Calculated properties

[r²SCAN+rVV10] Sr3Tl2H2 (I4/mmm): current spin polarization (I_maj − I_min)/(I_maj + I_min) = 0.0 %, square root of the Fermi-surface average of v_F² = 8.62 10⁵ m/s, minimum plasma energy ħω_p over all directions = 1.65 eV, resistivity–MFP product = 21.7 10⁻¹⁶ Ω m², (ρλ)_min (best transport axis) = 15.4 10⁻¹⁶ Ω m², ρλ figure of merit along the least favorable axis = 118.7 10⁻¹⁶ Ω m²
[r2SCAN] La4O5S (P-3m1): incompressibility = 114 GPa
[r²SCAN+rVV10] Cs2SnGeI6 (Cm): density = 4.53 g cm⁻³, energy relative to the most stable decomposition products = 19 meV/atom, cohesive energy = 2.76 eV/atom
[r2SCAN] SnGe2O5 (P-1): conduction-band effective mass = 0.87 m0
[the Bethe-Salpeter equation (on r²SCAN's bands)] CsCaHCl2 (P4/mmm): BSE-calculated electron–hole binding energy of the lowest-lying spin-singlet exciton = 1.272 eV, energy of the first bright exciton relative to the lowest singlet exciton = 0.000 meV, energy of the first non-dark singlet exciton relative to the lowest singlet = 0.000 meV, total oscillator strength of the lowest bright exciton = 2.44 per nm³, oscillator strength of the first bright exciton along its strongest polarization direction = 3.7 per nm³, singlet–triplet energy gap ΔEST = 443.7 meV
[PBEsol] LiTa2Se4 (P-3m1): ωln = 12.0 meV, λL (clean limit) = 97 nm, clean-limit coherence length = 115 nm, relative spread of the superconducting gap Δk across the Fermi surface = 73 %, λ⟨ω²⟩ = 149 meV²
[r2SCAN] Zr2PbC MAX phase: hyperbolic window width ΔE = 0.00 eV, chroma √(a*² + b*²) = 4, L* = 77, a* = -3, CIE b* = 3, minimum plasma energy over polarizations = 2.97 eV
[PBEsol] SnOsS (Pmn21): cell volume per atom = 18 Å³ per atom
[r2SCAN] K2Cd2O3 (P21/c): conduction-band effective mass = 0.25 m0
[r²SCAN+rVV10] NH4BF4 (F-43m): density = 1.87 g cm⁻³, energy relative to the most stable decomposition products = 16 meV/atom, cohesive energy = 4.29 eV/atom; vs measured: NH4BF4 (phase not stated): density = 1.871 g/cm³ (288 K, orthorhombic)
[r²SCAN+rVV10] tin(II) sulfate (SnSO4) (C2): magnetic moment = 0.0 μB/atom
[r2SCAN] NaGeTaO5 (C2/c): density = 5.77 g cm⁻³, energy relative to the most stable decomposition products = -10 meV/atom, cohesive energy = 5.89 eV/atom
[r2SCAN] MgRh4Ir4 (P-3m1): E_f = -0.1 eV/atom
[r²SCAN, from the optical spectrum] SrYPt (Pnma): ħω_p (Drude) = 2.27 eV
[r2SCAN] Ba2HgGe2 (Cmmm): density = 6.35 g cm⁻³, energy relative to the most stable decomposition products = 45 meV/atom, cohesive energy = 3.07 eV/atom, D(EF) = 0.59 per eV per atom
[LDA] K2Hf2CBi2 (I4/mmm): cell volume per atom = 26 Å³ per atom